DFT results

rock-salt ScP | HSE06 (remark: doubtful: it includes the strain energy of another functional's geometry) | total energy with respect to the NiAs structure type -112.9 meV/atom